r2SCAN meta-GGA predicts that C₂Hf₄InZn in P-6m2, hexagonal has a mean Bader basin volume (Hf) of 14.2 Å³, a mean Bader basin volume (Zn) of 23.6 Å³, a mean Bader basin volume (In) of 27.3 Å³ and a mean Bader basin volume (C) of 14.0 Å³.
r2SCAN+rVV10 gives AgP₂ScSe₆ in P-31c, trigonal a mean Bader basin volume (Ag) of 20.0 Å³, a mean Bader basin volume (Sc) of 10.9 Å³, a mean Bader basin volume (P) of 14.8 Å³ and a mean Bader basin volume (Se) of 30.4 Å³.
r2SCAN meta-GGA gives C₃Hf₂P₃Ta₄ in C2/c, monoclinic a mean Bader basin volume (Hf) of 11.6 Å³, a mean Bader basin volume (Ta) of 12.3 Å³, a mean Bader basin volume (C) of 12.4 Å³ and a mean Bader basin volume (P) of 19.1 Å³.
r2SCAN meta-GGA predicts that CdO₂Zn in P3m1, trigonal has a mean Bader basin volume (Cd) of 14.1 Å³, a mean Bader basin volume (Zn) of 11.0 Å³ and a mean Bader basin volume (O) of 13.1 Å³.